Simulation summary

crystal & case & theory & remark & highest harmonic vibrational frequency of H [cm-1] & net Bader charge of H [e] \\
\hline
one H substituting for O in amorphous In-Ga-Sn oxide (In:Ga:Sn = 4:1:1) & charge +1, with H bonded to In at 1.91 Å, In at 1.99 Å, and 2.48 Å from the nearest O & r2SCAN meta-GGA & a learned potential made the glass; this method's wavenumbers just missed their lab check & 1214 & -0.43 \\